DFT results

InScY4N6 in P-6m2; rVV10; hole conductivity effective mass (directional harmonic mean) 0.256 mₑ
Mg2GeSiN4 in P2_1, (010) in-plane biaxial strain of +0.5%; PBE+D3; hole conductivity effective mass (directional harmonic mean) 1.566 mₑ